Task: estimate the RPBE on rescaled rev-vdW-DF2 geometries result for substitutional Zn at the Ni site 0.1 Å below the Ni/Si-terminated NiSi(010) surface (axes b < a < c, Zn relaxes off the site) (remark: the same calculation in rev-vdW-DF2 missed its lab check on pure metals).
Answer: Zn-for-Ni substitutional energy E_subst (reference states: pure solid Zn, pure ferromagnetic solid Ni) 0.57 eV and segregation energy relative to the equivalent site 5.0 Å below the surface (negative if this site is favored) -1.47 eV

Q: What does r2SCAN+rVV10 on rescaled rev-vdW-DF2 geometries give for Mo in place of one Rh atom 5.2 Å below the Rh(110) surface (remark: the same calculation in rev-vdW-DF2 missed its lab check on pure metals)?
A: The substitutional formation energy E_form (Mo supplied by solid molybdenum, Rh removed to solid rhodium) is -1.03 eV.